Simulation summary

We ran r2SCAN and r2SCAN+rVV10 on BiMg2SrSb (P3m1) and found that its optical dielectric constant is 9.28, its ionic contribution to the dielectric constant is 5.19, its refractive index (RI) is 3.05, its birefringence magnitude is 0.002, its R (below E_g) is 0.256 and its α_e is 27.0 Å³ per formula unit.
We ran r2SCAN+U on CoZnSi2O6 (C2/c) (at 300 K) and found that its percentage ratio of third-order to harmonic forces under classical thermal sampling is 14, its percent 4-phonon contribution to τ⁻¹ of heat-carrying phonons is 7 and its wave-like tunneling share of κ_L in percent is 9.
When antimony sulfide bromide (SbSBr) (Pnma) is calculated with r2SCAN+rVV10, the mean phonon frequency ⟨ω⟩ for Sb atoms is 103 cm^-1, the mean phonon frequency ⟨ω⟩ for S atoms is 244 cm^-1 and the mean phonon frequency ⟨ω⟩ for Br atoms is 91 cm^-1.
When NbLaCa2O6 (R3) (at 300 K) is calculated with DFT (r2SCAN), the percentage ratio of third-order to harmonic forces under classical thermal sampling is 17, the percent 4-phonon contribution to τ⁻¹ of heat-carrying phonons is 4 and the wave-like tunneling share of κ_L in percent is 11.
When TaBa2N3 (C2/c) is calculated with DFT (r2SCAN), the square root of the per-axis mean-square displacement (MSD) of Ba at 298 K is 0.099 Å, the square root of the per-axis mean-square displacement (MSD) of Ta at 298 K is 0.072 Å and the square root of the per-axis mean-square displacement (MSD) of N at 298 K is 0.110 Å.
We ran DFT (r2SCAN) on orthorhombic SrSnO3 (Pnma) (at 300 K) and found that its phonon frequency at which cumulative κ_lat reaches 50% of the total is 68 cm^-1 and its phonon frequency at which cumulative κ_lat reaches 90% of the total is 295 cm^-1.
When electron carriers in Al2Sr3Ge2 (Immm) is calculated with r2SCAN + spin-orbit coupling (remark: The undoped crystal's own electrons and holes change the coefficient by 10 μV/K or more up to 10²¹ per cm³ at 300 K, up to 10²¹ at 600 K and up to 10²¹ at 900 K, and the second set's often at heavier doping and lower temperature too. Those values hang on the overlap, and on giving electrons and holes the same relaxation time. r2SCAN can close a real gap. HSE06 gives these bands no gap), the thermoelectric power at 300 K and a carrier density of 1e+18 cm⁻³ is -2 uV/K, the thermoelectric power at 300 K and a carrier density of 1e+19 cm⁻³ is -2 uV/K, the thermoelectric power at 300 K and a carrier density of 1e+20 cm⁻³ is -2 uV/K and the thermoelectric power at 300 K and a carrier density of 1e+21 cm⁻³ is 0 uV/K.
When Sc2SeO6 (P321) (at 600 K) is calculated with DFT (r2SCAN), the median mean free path of heat-carrying phonons is 19 nm, the median group velocity v_g of the heat carriers is 3.7 km s⁻¹ and the median relaxation time of heat-carrying phonons is 4.6 ps.
We ran r2SCAN+rVV10 on BaSrMgS3 (Pnma) (at 300 K) and found that its percentage ratio of third-order to harmonic forces under classical thermal sampling is 18, its percent 4-phonon contribution to τ⁻¹ of heat-carrying phonons is 6 and its wave-like tunneling share of κ_L in percent is 8.
When hole-type charge carriers in Al2La6GeS14 (P3) is calculated with HSE06 + spin-orbit coupling, the thermoelectric power at 300 K and a carrier density of 1e+18 cm⁻³ is 486 uV/K, the thermoelectric power at 300 K and a carrier density of 1e+19 cm⁻³ is 293 uV/K, the thermoelectric power at 300 K and a carrier density of 1e+20 cm⁻³ is 132 uV/K and the thermoelectric power at 300 K and a carrier density of 1e+21 cm⁻³ is 38 uV/K.
When α-Zr2O(PO4)2 (C2/m) is calculated with DFT (r2SCAN), the ω_LO,max is 1255 cm^-1.
We ran DFT (r2SCAN) on Sr7H12Br2 (P-6) and found that its largest component of the Pockels tensor is 0.20 pm/V, its max. electro-optic FOM (n³r) is 1.47 pm/V and its max. EO figure of merit n³r/ε_r (ε_r parallel to the field) is 0.15 pm/V.